When Hf3Si3N8 in R3 is calculated with MACE-MPA-0 (machine-learned potential), the elastic constant C44 is 73.23 GPa, the Poisson's ratio (Hill average) is 0.294, the longitudinal speed of sound in a polycrystal is 5.877 km/s, the transverse speed of sound in a polycrystal is 3.172 km/s and the elastic Debye temperature is 465.7 K.
We ran rigid-ion Morse (force field) on ordered Ba0.5Sr0.5ZrO3 in Amm2 (remark: doubtful) and found that its elastic constant C44 is 75.59 GPa, its Poisson's ratio (Hill average) is 0.263, its longitudinal speed of sound in a polycrystal is 7.429 km/s, its transverse speed of sound in a polycrystal is 4.212 km/s and its elastic Debye temperature is 570.8 K.
We ran PET-OMAD-S (machine-learned potential) on chalcopyrite ZnGeSb2 and found that its elastic constant C44 is 32.67 GPa, its Poisson's ratio (Hill average) is 0.285, its longitudinal speed of sound in a polycrystal is 3.825 km/s, its transverse speed of sound in a polycrystal is 2.098 km/s and its elastic Debye temperature is 229.1 K.
We ran MACE-MPA-0 (machine-learned potential) on Mg2TiSiO6 in R3 and found that its elastic constant C44 is 77.11 GPa, its Poisson's ratio (Hill average) is 0.264, its longitudinal speed of sound in a polycrystal is 8.851 km/s, its transverse speed of sound in a polycrystal is 5.015 km/s and its elastic Debye temperature is 776.0 K.